G0W0 from r2SCAN, before the exciton predicts that MgB2O4 (magnesium metaborate) [C2/c] has a computed band gap by G0W0, before the exciton of 10.42 eV.
G0W0 from r2SCAN, before the exciton predicts that GaOF [P41212] has a computed band gap by G0W0, before the exciton of 6.32 eV.